[MACE-MPA-0 (machine-learned potential)] hexagonal ordered La2In0.5Ga0.5N [P-6m2, hexagonal], fixed Sc4InGaN2 cell: shear modulus (Hill average) = 29.06 GPa, Young's modulus (Hill average) = 84.11 GPa, elastic constant C11 = 253.4 GPa, elastic constant C12 = 246.0 GPa, elastic constant C13 = 278.3 GPa, elastic constant C33 = 453.8 GPa
[PET-OMat-S (machine-learned potential)] tetragonal BaRu2SiP [I4mm, tetragonal]: shear modulus (Hill average) = 48.52 GPa, Young's modulus (Hill average) = 119.6 GPa, elastic constant C11 = 186.7 GPa, elastic constant C12 = 78.29 GPa, elastic constant C13 = 39.01 GPa, elastic constant C33 = 74.46 GPa
[DFT-PBEsol] Sr3Ga3Ge2TaO14 [P321]: shear modulus (Hill average) = 43.72 GPa, Young's modulus (Hill average) = 114.2 GPa, elastic constant C11 = 141.8 GPa, elastic constant C12 = 66.39 GPa, elastic constant C13 = 70.89 GPa
[PET-MAD-S 1.6 (machine-learned potential)] hexagonal ScAgO2 [P6_3/mmc, hexagonal], fixed LuAgO2 cell: shear modulus (Hill average) = 41.08 GPa, Young's modulus (Hill average) = 104.9 GPa, elastic constant C11 = 140.9 GPa, elastic constant C12 = 28.92 GPa, elastic constant C13 = 38.56 GPa, elastic constant C33 = 229.2 GPa
[SevenNet-l3i5 (machine-learned potential)] tetragonal TiZnCd2 [P4/mmm, tetragonal], fixed TiZnIn2 cell: shear modulus (Hill average) = 20.25 GPa, Young's modulus (Hill average) = 54.45 GPa, elastic constant C11 = 73.76 GPa, elastic constant C12 = 42.38 GPa, elastic constant C13 = 54.10 GPa, elastic constant C33 = 81.92 GPa
[MACE-MPA-0 (machine-learned potential)] monoclinic ZnPb2SnTe4 [P2/m, monoclinic]: shear modulus (Hill average) = 13.99 GPa, Young's modulus (Hill average) = 37.59 GPa, Poisson's ratio (Hill average) = 0.343, longitudinal speed of sound in a polycrystal = 2.844 km/s, transverse speed of sound in a polycrystal = 1.389 km/s, elastic Debye temperature = 146.7 K
[PET-OMat-S (machine-learned potential)] monoclinic MnCrB8 [P2/m, monoclinic]: shear modulus (Hill average) = 233.1 GPa, Young's modulus (Hill average) = 539.6 GPa, Poisson's ratio (Hill average) = 0.158, longitudinal speed of sound in a polycrystal = 11.39 km/s, transverse speed of sound in a polycrystal = 7.260 km/s, elastic Debye temperature = 1227 K
[MACE-MPA-0 (machine-learned potential)] trigonal Hg2ZnSeTe2 [P3m1, trigonal]: shear modulus (Hill average) = 14.71 GPa, Young's modulus (Hill average) = 39.20 GPa, elastic constant C11 = 61.73 GPa, elastic constant C12 = 31.07 GPa, elastic constant C13 = 22.92 GPa, elastic constant C33 = 73.90 GPa
[SevenNet-l3i5 (machine-learned potential)] monoclinic Li2Al2GeO6 [C2/m, monoclinic]: shear modulus (Hill average) = 67.13 GPa, Young's modulus (Hill average) = 168.2 GPa, Poisson's ratio (Hill average) = 0.253, longitudinal speed of sound in a polycrystal = 7.310 km/s, transverse speed of sound in a polycrystal = 4.204 km/s, elastic Debye temperature = 658.6 K
[MACE-MPA-0 (machine-learned potential)] orthorhombic V3FeN [Cmcm, orthorhombic]: shear modulus (Hill average) = 63.68 GPa, Young's modulus (Hill average) = 170.3 GPa, Poisson's ratio (Hill average) = 0.337, longitudinal speed of sound in a polycrystal = 6.189 km/s, transverse speed of sound in a polycrystal = 3.067 km/s, elastic Debye temperature = 461.9 K
[MACE-MPA-0 (machine-learned potential)] monoclinic Pd6Ni [C2/m, monoclinic]: shear modulus (Hill average) = 50.26 GPa, Young's modulus (Hill average) = 135.8 GPa, Poisson's ratio (Hill average) = 0.351, longitudinal speed of sound in a polycrystal = 4.437 km/s, transverse speed of sound in a polycrystal = 2.126 km/s, elastic Debye temperature = 289.4 K
[PET-MAD-S 1.6 (machine-learned potential)] cubic Ba2WInO6 [Fm-3m, cubic]: shear modulus (Hill average) = 82.85 GPa, Young's modulus (Hill average) = 208.9 GPa, elastic constant C11 = 266.7 GPa, elastic constant C12 = 85.06 GPa, elastic constant C44 = 77.93 GPa, Poisson's ratio (Hill average) = 0.261
[PET-MAD-S 1.6 (machine-learned potential)] ScTi3Bi2P2 [P3m1]: shear modulus (Hill average) = 58.95 GPa, Young's modulus (Hill average) = 146.7 GPa, elastic constant C11 = 159.7 GPa, elastic constant C12 = 54.80 GPa, elastic constant C13 = 70.26 GPa, elastic constant C33 = 152.6 GPa
[SevenNet-l3i5 (machine-learned potential)] orthorhombic Hf2PdO [Cmcm, orthorhombic]: shear modulus (Hill average) = 23.99 GPa, Young's modulus (Hill average) = 68.54 GPa, Poisson's ratio (Hill average) = 0.429, longitudinal speed of sound in a polycrystal = 3.874 km/s, transverse speed of sound in a polycrystal = 1.369 km/s, elastic Debye temperature = 185.6 K
[PET-OMat-S (machine-learned potential)] monoclinic AgPd7Al8 [Cm, monoclinic]: shear modulus (Hill average) = 33.69 GPa, Young's modulus (Hill average) = 91.90 GPa, Poisson's ratio (Hill average) = 0.364, longitudinal speed of sound in a polycrystal = 4.747 km/s, transverse speed of sound in a polycrystal = 2.196 km/s, elastic Debye temperature = 293.0 K
[EAM (force field)] L12 TiPd3 [Pm-3m, cubic]: shear modulus (Hill average) = 33.93 GPa, Young's modulus (Hill average) = 94.31 GPa, elastic constant C11 = 164.7 GPa, elastic constant C12 = 131.3 GPa, elastic constant C44 = 54.39 GPa, Poisson's ratio (Hill average) = 0.390